Calculated properties

At the ωB97X-D3(BJ) level, gaseous SiH(OEt)3⁺ (doublet, cation of: triethoxysilane) shows a θ_max(O–Si–O) of 115 °.